Calculated properties

InP (F-43m) with Sn on 3.7% of the In sites (7.3×10²⁰ cm⁻³) (periodic array of neutral dopants, at the undoped r2SCAN+rVV10 lattice, no spin-orbit coupling) was studied in HSE06 on r²SCAN geometries (remark: not checked against measurements; the sampled k-points may miss some valleys), where its Fermi energy measured from the bottom of the conduction band in the dopant-free host with as many added electrons and a uniform neutralizing background equals 1.020 eV.

H atom transfer from adsorbed CH<sub>3</sub>CCHCCH<sub>3</sub> to the Al-terminated RuAl(100) surface, leaving CH<sub>3</sub>CCHCCH<sub>2</sub>* was studied in RPBE//rev-vdW-DF2, where its energy barrier for the surface reaction from the adsorbed initial state equals 1.27 eV.

Within DD-PBE0 on HSE06 geometries, a S<sub>O</sub> center in monoclinic hafnium(IV) oxide (space group P2<sub>1</sub>/c) (charge +3, spin 1/2, on the O site with 3 Hf at a mean 2.08 Å, about C1 symmetry, nucleus: Hf with 6 O at 2.01 to 2.29 Å and 1 S at 2.49 Å, 2.49 Å from the atom with the most spin) (remark: this charge is never the stable one) is found to have an integrated spin magnetization in the atom's Voronoi volume of -0.001 electrons.

Within DLPNO-CCSD(T)/CBS//B3LYP-D4 plus ωB97M-V/SMD solvation with no outer waters, the aqueous equilibrium [InF4(H2O)2]⁻ + F⁻ ⇌ [InF5(H2O)]²⁻ + H2O (remark: the same calculation in ωB97M-V/SMD missed its lab check; the method's mean absolute error on like measurements is 9.5 log units) is found to have a log10 of the stability constant at 25 °C of 11.5.